DFT results

optB88-vdW predicts that fcc Co(111) surface (8.1 Å thick) has a magnetic moment of 1.66 μB per atom. GGA-PBE gives Fe2Co(100) surface (space group Fmmm, no. 69) (4.3 Å thick) a magnetic moment of 2.48 μB per atom. r2SCAN meta-GGA gives RhCo (space group R-3m, no. 166) a magnetic moment of 1.18 μB per atom. r2SCAN meta-GGA gives MnFe2Co (space group Imm2, no. 44) a magnetic moment of 2.57 μB per atom.